* InCrS$_{3}$ (Cmc2$_{1}$, No. 36): r2SCAN+rVV10 valence-band density-of-states effective mass 1.1 m0, effective density of states for holes at T = 300 K 2.8e+19 cm^-3, energy separation to the next valence band of the same spin 0.27 eV